{"compound": "baddeleyite-type titanium dioxide", "system": "(001) in-plane biaxial strain of +3%", "method": "PET-MAD-S 1.6 (machine-learned potential)", "remark": "doubtful", "energy relative to the unstrained structure [meV atom⁻¹]": -12.74, "average in-plane stress (σxx + σyy)/2 (tensile > 0) [GPa]": -0.505}
{"compound": "rhombohedral BaTiO3", "space_group": "R3m", "system": "+3% biaxial strain in the (10-10) plane, other dimensions held", "method": "vdW-DF-C09", "energy relative to the unstrained structure [meV atom⁻¹]": 20.44, "average in-plane stress (σxx + σyy)/2 (tensile > 0) [GPa]": 7.742}
{"compound": "Ba2CN2Br2", "space_group": "C2/m", "system": "(001) in-plane biaxial strain of -0.5%", "method": "PET-MAD-S 1.6+D3(BJ) (machine-learned potential)", "energy relative to the unstrained structure [meV atom⁻¹]": 0.204, "average in-plane stress (σxx + σyy)/2 (tensile > 0) [GPa]": -0.238}
{"compound": "ordered Mg0.5Zn0.5S0.25Se0.75", "space_group": "P3m1", "system": "uniaxial [11-20] strain of -2%", "method": "r2SCAN", "energy relative to the unstrained structure [meV atom⁻¹]": 1.930, "σ_uniaxial (tensile > 0) [GPa]": -1.324}
{"compound": "NaAgLiSb", "space_group": "P63mc", "system": "+1% (0001) biaxial strain, out-of-plane dimension fixed", "method": "PET-OMat-S (machine-learned potential)", "energy relative to the unstrained structure [meV atom⁻¹]": 1.137, "average in-plane stress (σxx + σyy)/2 (tensile > 0) [GPa]": 0.783}
{"compound": "ordered HgSe0.8Te0.2", "space_group": "R3m", "system": "uniaxial [0001] strain of +2.4%", "method": "PBEsol", "energy relative to the unstrained structure [meV atom⁻¹]": 3.046, "σ_uniaxial (tensile > 0) [GPa]": 1.390}
{"compound": "Ge2Si", "space_group": "P-3m1", "system": "-1.5% biaxial strain in the (0001) plane", "method": "PBEsol", "energy relative to the unstrained structure [meV atom⁻¹]": 5.916, "average in-plane stress (σxx + σyy)/2 (tensile > 0) [GPa]": -2.973}
{"compound": "ordered Ga0.5Al0.5N", "space_group": "R-3m", "system": "uniaxial [11-20] strain of +0.8%", "method": "r2SCAN", "energy relative to the unstrained structure [meV atom⁻¹]": 0.809, "σ_uniaxial (tensile > 0) [GPa]": 3.764}
{"compound": "Co2Si", "space_group": "Fm-3m", "system": "-2% biaxial strain in the (001) plane", "method": "HSE06", "remark": "doubtful", "energy relative to the unstrained structure [meV atom⁻¹]": -298.7, "average in-plane stress (σxx + σyy)/2 (tensile > 0) [GPa]": 2.901}
{"compound": "Hf2SnS2Se4", "space_group": "P3m1", "system": "uniaxial strain ∥ [11-20]: +2%, transverse dimensions constant", "method": "r²SCAN+D3(BJ)", "energy relative to the unstrained structure [meV atom⁻¹]": 3.816, "σ_uniaxial (tensile > 0) [GPa]": 2.434}
{"compound": "tricalcium tungstate", "space_group": "P21/c", "system": "(100) in-plane biaxial strain of -1.2%", "method": "PET-OMat-S (machine-learned potential)", "energy relative to the unstrained structure [meV atom⁻¹]": 2.677, "average in-plane stress (σxx + σyy)/2 (tensile > 0) [GPa]": -2.736}
{"compound": "wurtzite BAs", "space_group": "P63mc", "system": "-4.5% uniaxial strain along [0001], other dimensions held", "method": "r2SCAN", "energy relative to the unstrained structure [meV atom⁻¹]": 37.33, "σ_uniaxial (tensile > 0) [GPa]": -20.23}
{"compound": "3R-molybdenum diselenide", "system": "uniaxial [11-20] strain of +1.5%", "method": "r²SCAN+D3(BJ)", "energy relative to the unstrained structure [meV atom⁻¹]": 2.243, "σ_uniaxial (tensile > 0) [GPa]": 2.410}
{"compound": "TiPdGe", "space_group": "F-43m", "system": "+0.75% biaxial strain in the (110) plane", "method": "PET-OMat-S (machine-learned potential)", "energy relative to the unstrained structure [meV atom⁻¹]": 1.396, "average in-plane stress (σxx + σyy)/2 (tensile > 0) [GPa]": 1.666}
{"compound": "LiTlS", "space_group": "P3m1", "system": "applied [0001]–[1-100] shear of +1.12%", "method": "MACE-MPA-0 (machine-learned potential)", "energy relative to the unstrained structure [meV atom⁻¹]": 0.036, "σ_shear [GPa]": 0.042}
{"compound": "Al2PAs", "space_group": "Pmc21", "system": "+1.5% uniaxial strain along [100], other dimensions held", "method": "PET-OMat-S (machine-learned potential)", "energy relative to the unstrained structure [meV atom⁻¹]": 2.089, "σ_uniaxial (tensile > 0) [GPa]": 1.991}
{"compound": "CdBe7S5Se3", "space_group": "P3m1", "system": "(0001) in-plane biaxial strain of +1.5%", "method": "r2SCAN", "energy relative to the unstrained structure [meV atom⁻¹]": 4.204, "average in-plane stress (σxx + σyy)/2 (tensile > 0) [GPa]": 2.621}
{"compound": "CsRbTe", "space_group": "P4/nmm", "system": "-1.5% biaxial strain in the (001) plane", "method": "PBEsol", "energy relative to the unstrained structure [meV atom⁻¹]": 1.609, "average in-plane stress (σxx + σyy)/2 (tensile > 0) [GPa]": -0.316}
{"compound": "ordered Cd0.75Zn0.25Se0.25Te0.75", "space_group": "R3m", "system": "(10-10) in-plane biaxial strain of -1.5%", "method": "optB88-vdW", "energy relative to the unstrained structure [meV atom⁻¹]": 2.894, "average in-plane stress (σxx + σyy)/2 (tensile > 0) [GPa]": -0.930}
{"compound": "MgGeN2", "space_group": "R3m", "system": "-0.5% uniaxial strain along [0001]", "method": "r2SCAN", "energy relative to the unstrained structure [meV atom⁻¹]": 0.326, "σ_uniaxial (tensile > 0) [GPa]": -1.521}
{"compound": "CsAgPo", "space_group": "P4/nmm", "system": "+3% (001) biaxial strain, out-of-plane dimension fixed", "method": "r2SCAN", "energy relative to the unstrained structure [meV atom⁻¹]": 7.974, "average in-plane stress (σxx + σyy)/2 (tensile > 0) [GPa]": 1.063}
{"compound": "Fe6AlGaSi4", "space_group": "I4/mmm", "system": "+1.5% uniaxial strain along [001]", "method": "PET-MAD-S 1.6 (machine-learned potential)", "energy relative to the unstrained structure [meV atom⁻¹]": 2.446, "σ_uniaxial (tensile > 0) [GPa]": 4.621}
{"compound": "In2Ga2BAs5", "space_group": "I-4m2", "system": "uniaxial [110] strain of +4.5%", "method": "PET-OMAD-S (machine-learned potential)", "energy relative to the unstrained structure [meV atom⁻¹]": 9.039, "σ_uniaxial (tensile > 0) [GPa]": 2.964}
{"compound": "Zr2N2Te", "space_group": "P63/mmc", "system": "(0001) in-plane biaxial strain of -2%", "method": "PET-MAD-S 1.6 (machine-learned potential)", "energy relative to the unstrained structure [meV atom⁻¹]": 12.53, "average in-plane stress (σxx + σyy)/2 (tensile > 0) [GPa]": -6.217}
{"compound": "Co4ZrTaSi4", "space_group": "Cmmm", "system": "-0.8% biaxial strain in the (001) plane", "method": "PET-MAD-S 1.6 (machine-learned potential)", "energy relative to the unstrained structure [meV atom⁻¹]": 2.167, "average in-plane stress (σxx + σyy)/2 (tensile > 0) [GPa]": -3.403}
{"compound": "CdZn3Se3Te", "space_group": "P3m1", "system": "+0.75% uniaxial strain along [11-20]", "method": "optPBE-vdW", "energy relative to the unstrained structure [meV atom⁻¹]": 0.151, "σ_uniaxial (tensile > 0) [GPa]": 0.323}
{"compound": "ordered Mg0.25Hg0.125Zn0.625Se", "space_group": "P3m1", "system": "uniaxial [11-20] strain of +3%", "method": "r2SCAN", "energy relative to the unstrained structure [meV atom⁻¹]": 4.147, "σ_uniaxial (tensile > 0) [GPa]": 1.793}
{"compound": "Cu2HgGeS2Te2", "space_group": "C2", "system": "(010) in-plane biaxial strain of -2%", "method": "r2SCAN", "energy relative to the unstrained structure [meV atom⁻¹]": 4.414, "average in-plane stress (σxx + σyy)/2 (tensile > 0) [GPa]": -1.483}
{"compound": "Ba5P4", "space_group": "Cmce", "system": "-1.5% biaxial strain in the (001) plane", "method": "CHGNet 0.3.0+D3(BJ) (machine-learned potential)", "energy relative to the unstrained structure [meV atom⁻¹]": 1.718, "average in-plane stress (σxx + σyy)/2 (tensile > 0) [GPa]": -0.613}
{"compound": "yttrium pyrogermanate", "space_group": "C2/m", "system": "+2% (001) biaxial strain, out-of-plane dimension fixed", "method": "LDA", "energy relative to the unstrained structure [meV atom⁻¹]": 10.62, "average in-plane stress (σxx + σyy)/2 (tensile > 0) [GPa]": 6.104}
{"compound": "HgTl2PbCl4", "space_group": "C2/m", "system": "-3% (100) biaxial strain, out-of-plane dimension fixed", "method": "r²SCAN+SOC", "energy relative to the unstrained structure [meV atom⁻¹]": 9.516, "average in-plane stress (σxx + σyy)/2 (tensile > 0) [GPa]": -1.806}
{"compound": "SrAgO2", "space_group": "P4/mmm", "system": "uniaxial [001] strain of -0.8%", "method": "SevenNet-l3i5 (machine-learned potential)", "energy relative to the unstrained structure [meV atom⁻¹]": 0.373, "σ_uniaxial (tensile > 0) [GPa]": -0.970}